| crystal | space group | system | functional | remark | energy of formation [eV/atom] |
|---|---|---|---|---|---|
| orthorhombic Mg4Se5Sn | Imm2, #44 | - | HSE | - | -1.1 |
| trigonal Ge2LaMgPd2 | P-3m1, #164 | - | HSE | doubtful: it includes the strain energy of another functional's geometry | -0.9 |
| monoclinic Se2Sn3TaTe6 | Pm, #6 | - | rev-vdW-DF2 | - | -0.2 |
| orthorhombic InNi4Sb | Cmcm, #63 | - | vdW-DF-C09 | doubtful: it includes the strain energy of another functional's geometry | -0.1 |
| hexagonal Ga3Ir2RhZr3 | P-62m, #189 | - | rev-vdW-DF2 | doubtful: it includes the strain energy of another functional's geometry | -0.9 |
| triclinic GaInSe2 | P-1, #2 | - | HSE | doubtful: it includes the strain energy of another functional's geometry | -0.6 |
| orthorhombic SSeTeZn3 | Imm2, #44 | - | PET-OMat-S (machine-learned potential) | - | -0.6 |
| monoclinic HfPtSe8Sn2 | Cm, #8 | isolated sheet, 1L | rev-vdW-DF2 | - | -0.5 |
| PtAu4Ag | Cmc21 | - | PET-OMAD-S (machine-learned potential) | - | 0.0 |
| monoclinic BiS2Sb3Se4 | Pm, #6 | - | r2SCAN+D3(BJ)+SOC | - | -0.3 |
| monoclinic AlB4InN2Sb4 | Cm, #8 | - | DFT-LDA | doubtful: it includes the strain energy of another functional's geometry | 0.0 |
| monoclinic S5Sc6 | C2/m, #12 | - | r²SCAN | - | -2.0 |
| triclinic Ge4P4Ru | P1, #1 | - | DFT-LDA | doubtful: it includes the strain energy of another functional's geometry | -0.2 |
| orthorhombic PdSn3Sr2 | Fmmm, #69 | - | HSE | - | -0.7 |
| orthorhombic Al3As2GaPSb | Amm2, #38 | - | HSE | - | -0.5 |
| monoclinic HgPb3Se5Sn | Cm, #8 | - | MACE-MPA-0 (machine-learned potential) | - | -0.4 |
| tetragonal Li4Rb4SSeTe2 | I4mm, #107 | - | r²SCAN | - | -1.3 |
| trigonal Se3Sn2 | P-3m1, #164 | - | PET-OMat-S (machine-learned potential) | doubtful: it includes the strain energy of another functional's geometry | -0.4 |
| MnRu5Ga4 | P4/mmm | - | PET-OMat-S (machine-learned potential) | - | -0.2 |
| Ca2ZnO3 | Cmc21 | - | r2SCAN+D3(BJ) | - | -2.6 |
| HgIrCl6 | C2 | - | BEEF-vdW | doubtful: it includes the strain energy of another functional's geometry | -0.6 |
| monoclinic Br6Ca2Mn | C2/m, #12 | - | rVV10 | - | -1.9 |
| BaSrZnBi2 | Cmc21 | - | HSE | - | -0.9 |
| NiZnGeO4 | Cmcm | - | optB88-vdW | not the ground state; doubtful: it includes the strain energy of another functional's geometry | -1.5 |
| hexagonal AlInLa | P-6m2, #187 | - | HSE | doubtful: it includes the strain energy of another functional's geometry | -0.6 |
| rhombohedral Bi2S2Te | R-3m, #166 | isolated sheet, 1L | r2SCAN+D3(BJ) | - | -0.3 |
| Ga3TeSeS | Cm | sheet, 1 layer | PET-OMAD-S+D3(BJ) (machine-learned potential) | - | -0.4 |
| monoclinic LaSb6Y5 | C2/m, #12 | - | PET-OMAD-S (machine-learned potential) | - | -1.2 |
| Ca8As4BrClI2 | P2/m | - | PET-OMat-S (machine-learned potential) | - | -1.6 |
| orthorhombic AgSScSe2Sr | Cmcm, #63 | - | GGA-PBEsol | - | -1.5 |
| monoclinic S8Sn3Zr | Cm, #8 | - | rev-vdW-DF2 | - | -0.8 |
| cubic CoFeNi6 | Fm-3m, #225 | - | GAM | - | 0.0 |